Simulation summary

Sc- and Ta-codoped o-HfO2 (Pca2₁), Sc at 3.12% and Ta at 3.12% of the cation sublattice, fully relaxed at zero stress, one Hf30ScTaO64 special quasirandom structure, uniform switching path that exchanges the polar and spacer layers | r²SCAN (remark: the same calculation in r2SCAN+rVV10 missed its lab check; real films switch at far lower fields) | intrinsic switching field from the maximum slope of the energy path, forward: 19.1 MV/cm | intrinsic coercive field from the maximum slope of the switching path, backward: 19.5 MV/cm